First-principles data

SnSe, doped with 10^18.5 cm⁻³ K, grown at 700 °C with anion share 1
functional: r²SCAN
log₁₀ of the valence-band hole concentration in cm⁻³: 20.40
decimal logarithm of the compensation charge density in cm⁻³: 15.6
supersaturation (μ − μ_sat): -0.161 eV

GaAs, doped with 10^17.5 cm⁻³ Be, grown at 750 °C with anion share 0.8
functional: HSE (33% exact exchange) defect energies in mass action
log₁₀ of the valence-band hole concentration in cm⁻³: 17.46
log10 concentration at the solubility limit (at./cm³): 19.37
supersaturation (μ − μ_sat): -0.768 eV